Calculated properties

## NiAlSi [Cmce]
r2SCAN, for the best-conducting or the mean polarisation results
remark: above a zero of ε1 at 1.80 eV that is too damped to count
Epl of the lowest plasmon mode (best-conducting or average polarization): 18.61 eV

## Zr6AsS4 [#12], wavelength: 633, thickness: 10
r2SCAN, for the best-conducting or the mean polarisation results
remark: above a zero of ε1 at 0.47 eV that is too damped to count
Epl of the lowest plasmon mode (best-conducting or average polarization): 19.51 eV

## Ba3RbO2 [#63]
r2SCAN, for the best-conducting or the mean polarisation results
Epl of the lowest plasmon mode (best-conducting or average polarization): 2.04 eV

## WNaN2 [#194]
r2SCAN, for the best-conducting or the mean polarisation results
Epl of the lowest plasmon mode (best-conducting or average polarization): 1.26 eV

## MgTm5CaS8 [#71]
r2SCAN, for the best-conducting or the mean polarisation results
Epl of the lowest plasmon mode (best-conducting or average polarization): 1.86 eV

## Al4Sr [#139]
r2SCAN, for the best-conducting or the mean polarisation results
remark: above a zero of ε1 at 1.26 eV that is too damped to count
Epl of the lowest plasmon mode (best-conducting or average polarization): 12.82 eV

## In3Y7N2 [#65]
r2SCAN, for the best-conducting or the mean polarisation results
remark: above a zero of ε1 at 0.43 eV that is too damped to count
Epl of the lowest plasmon mode (best-conducting or average polarization): 8.41 eV

## CdAuCs6 [#38]
r2SCAN, for the best-conducting or the mean polarisation results
Epl of the lowest plasmon mode (best-conducting or average polarization): 3.96 eV

## Al2CuS4 [#227]
r2SCAN, for the best-conducting or the mean polarisation results
Epl of the lowest plasmon mode (best-conducting or average polarization): 1.69 eV

## CuNdCsTe3 [#11]
r2SCAN, for the best-conducting or the mean polarisation results
remark: above a zero of ε1 at 1.21 eV that is too damped to count
Epl of the lowest plasmon mode (best-conducting or average polarization): 11.28 eV

## NbNF [#123]
r2SCAN, for the best-conducting or the mean polarisation results
Epl of the lowest plasmon mode (best-conducting or average polarization): 2.69 eV

## B2 TcV, wavelength: 633, thickness: 10
PBEsol, for the best-conducting or the mean polarisation results
remark: above a zero of ε1 at 0.53 eV that is too damped to count
Epl of the lowest plasmon mode (best-conducting or average polarization): 10.82 eV

## Co2Mg3CaH12 [#115], wavelength: 555, thickness: 200
r2SCAN, for the best-conducting or the mean polarisation results
remark: above a zero of ε1 at 0.67 eV that is too damped to count
Epl of the lowest plasmon mode (best-conducting or average polarization): 17.34 eV

## MgGaAl4 [Cmcm]
r2SCAN, for the best-conducting or the mean polarisation results
Epl of the lowest plasmon mode (best-conducting or average polarization): 14.77 eV

## La2Ba3Ge2S4 [#166]
r2SCAN+rVV10, for the best-conducting or the mean polarisation results
remark: above a zero of ε1 at 1.40 eV that is too damped to count
Epl of the lowest plasmon mode (best-conducting or average polarization): 11.77 eV

## Be2CoFe [#139]
r2SCAN, for the best-conducting or the mean polarisation results
remark: above a zero of ε1 at 0.58 eV that is too damped to count
Epl of the lowest plasmon mode (best-conducting or average polarization): 20.13 eV